{"compound": "CaAgVO4", "space_group": "Cmcm, no. 63", "method": "DD-r2SCANH with spin-orbit coupling", "energy by which the lowest direct gap exceeds the band gap with the DD-r2SCANH functional [eV]": 0.29}
{"compound": "Zn2InSbO6", "space_group": "R3, no. 146", "method": "DD-r2SCANH with spin-orbit coupling", "energy by which the lowest direct gap exceeds the band gap with the DD-r2SCANH functional [eV]": 0.00}
{"compound": "Pb2ThO4", "space_group": "I4/mmm, no. 139", "method": "DD-r2SCANH with spin-orbit coupling", "energy by which the lowest direct gap exceeds the band gap with the DD-r2SCANH functional [eV]": 0.16}
{"compound": "Rb3(NO2)I2", "space_group": "C2", "method": "DD-r2SCANH with spin-orbit coupling", "energy by which the lowest direct gap exceeds the band gap with the DD-r2SCANH functional [eV]": 0.03}
{"compound": "Sr3TeO4Br2", "space_group": "Amm2, no. 38", "method": "DD-r2SCANH with spin-orbit coupling", "energy by which the lowest direct gap exceeds the band gap with the DD-r2SCANH functional [eV]": 0.48}
{"compound": "BaO", "space_group": "R3m", "method": "DD-r2SCANH with spin-orbit coupling", "energy by which the lowest direct gap exceeds the band gap with the DD-r2SCANH functional [eV]": 0.17}
{"compound": "Li3H2F", "space_group": "Cmc21", "method": "DD-r2SCANH", "energy by which the lowest direct gap exceeds the band gap with the DD-r2SCANH functional [eV]": 0.00}
{"compound": "MgGa2SiN4", "space_group": "Pmn2_1, no. 31", "method": "DD-r2SCANH with spin-orbit coupling", "energy by which the lowest direct gap exceeds the band gap with the DD-r2SCANH functional [eV]": 0.08}
{"compound": "SrCaTiO4", "space_group": "I4mm, no. 107", "method": "DD-r2SCANH with spin-orbit coupling", "energy by which the lowest direct gap exceeds the band gap with the DD-r2SCANH functional [eV]": 0.22}
{"compound": "PbBi2Ta2O9", "space_group": "I4/mmm, no. 139", "method": "DD-r2SCANH with spin-orbit coupling", "energy by which the lowest direct gap exceeds the band gap with the DD-r2SCANH functional [eV]": 1.08}
{"compound": "Zn2(NH2)Br3", "space_group": "Pc, no. 7", "method": "DD-r2SCANH with spin-orbit coupling", "energy by which the lowest direct gap exceeds the band gap with the DD-r2SCANH functional [eV]": 0.00}
{"compound": "YAP (YAlO3)", "method": "DD-r2SCANH with spin-orbit coupling", "energy by which the lowest direct gap exceeds the band gap with the DD-r2SCANH functional [eV]": 0.00}
{"compound": "La4O4SeS", "space_group": "P-3m1, no. 164", "method": "DD-r2SCANH with spin-orbit coupling", "energy by which the lowest direct gap exceeds the band gap with the DD-r2SCANH functional [eV]": 0.15}
{"compound": "Li3BN2", "space_group": "P4_2/mnm, no. 136", "method": "DD-r2SCANH", "energy by which the lowest direct gap exceeds the band gap with the DD-r2SCANH functional [eV]": 0.56}
{"compound": "ilmenite-type ZnGeO3", "space_group": "R-3", "method": "DD-r2SCANH with spin-orbit coupling", "energy by which the lowest direct gap exceeds the band gap with the DD-r2SCANH functional [eV]": 0.19}
{"compound": "LaF3", "space_group": "P63/mmc", "method": "DD-r2SCANH with spin-orbit coupling", "energy by which the lowest direct gap exceeds the band gap with the DD-r2SCANH functional [eV]": 0.15}
{"compound": "CsCu2Br3", "space_group": "Cmcm", "method": "DD-r2SCANH with spin-orbit coupling", "energy by which the lowest direct gap exceeds the band gap with the DD-r2SCANH functional [eV]": 0.00}
{"compound": "KYS2", "space_group": "R-3m, no. 166", "method": "DD-r2SCANH with spin-orbit coupling", "energy by which the lowest direct gap exceeds the band gap with the DD-r2SCANH functional [eV]": 0.80}
{"compound": "RbBaIrH6", "space_group": "F-43m, no. 216", "method": "DD-r2SCANH with spin-orbit coupling", "energy by which the lowest direct gap exceeds the band gap with the DD-r2SCANH functional [eV]": 0.16}
{"compound": "RbLiCu2I4", "space_group": "I222, no. 23", "method": "DD-r2SCANH with spin-orbit coupling", "energy by which the lowest direct gap exceeds the band gap with the DD-r2SCANH functional [eV]": 0.43}
{"compound": "RbCd(CO3)F", "space_group": "P-6m2", "method": "DD-r2SCANH with spin-orbit coupling", "energy by which the lowest direct gap exceeds the band gap with the DD-r2SCANH functional [eV]": 0.00}
{"compound": "orthorhombic CaGeO3 perovskite", "method": "DD-r2SCANH with spin-orbit coupling", "energy by which the lowest direct gap exceeds the band gap with the DD-r2SCANH functional [eV]": 0.07}
{"compound": "BiBr3", "space_group": "C2/m", "method": "DD-r2SCANH with spin-orbit coupling", "energy by which the lowest direct gap exceeds the band gap with the DD-r2SCANH functional [eV]": 0.00}
{"compound": "cubic double perovskite Ba2LuBiO6", "method": "DD-r2SCANH with spin-orbit coupling", "energy by which the lowest direct gap exceeds the band gap with the DD-r2SCANH functional [eV]": 0.12}